1. B2 ScCu: DFT (r2SCAN) bulk modulus 96 GPa
2. trigonal Rb<sub>3</sub>Pm(BO<sub>3</sub>)<sub>2</sub> (P-3m1, No. 164): DFT (r2SCAN) volume 16.7 Å³/atom
3. tetragonal ordered Mg<sub>2.5</sub>Zn<sub>0.5</sub>Rh<sub>2</sub> (P4/mmm, No. 123): DFT (r2SCAN) interband ε2 (0.5 eV) 77, interband ε2 (0.75 eV) 34, interband ε2 (1 eV) 25, interband ε2 (1.25 eV) 24, interband ε2 (1.5 eV) 20, interband ε2 (2 eV) 14
4. Mg4MoPt15 (P4/mmm): DFT (r2SCAN) states at Fermi level with spin-orbit coupling 0.80 per eV per atom
5. Zr5IrCu4 (P4/mmm): DFT (r2SCAN) bulk modulus 137 GPa
6. triclinic C<sub>5</sub>H<sub>10</sub>N<sub>10</sub>O<sub>2</sub> (P-1, No. 2): r²SCAN+rVV10 shifted to the HSE06 gap refractive index at long wavelengths 1.71, electronic permittivity 2.91, refractive index at 589 nm 1.74, birefringence at long wavelengths 0.367, birefringence at 589 nm 0.407, Abbe number 28
7. rhombohedral KNa<sub>2</sub>AlH<sub>6</sub> (R3, No. 146): hybrid DFT (HSE06) calculated band gap 3.85 eV
8. monoclinic CaMnI<sub>4</sub> (C2/m, No. 12): r²SCAN+U+rVV10 nearest neighbours (Mn–I) 2.93 Å, nearest neighbours (Ca–I) 3.09 Å